DFT results

Within r2SCAN+rVV10 with HSE06 band edges, trigonal Ti6O(0001) on trigonal SnS2(0001) (remark: this method failed a lab check: a barrier's change between two metals on one substrate) is found to have an electron barrier height of 0.58 eV and a hole barrier height of 1.70 eV. Within r2SCAN+rVV10, I-4 Ni3P(101) on P212121 GeF2(101) (remark: this method failed a lab check: work of separation) is found to have an ideal work of separation (W_sep) of 0.89 J/m^2.